## Ag1 Br3 I1 Na3 [Cm]
GGA-PBEsol results
remark: doubtful
hole mass (harmonic mean over directions): 2.989 m_e

## Ca1 I6 In2 Mg1 [Pm]
MVS results
hole mass (harmonic mean over directions): 0.740 m_e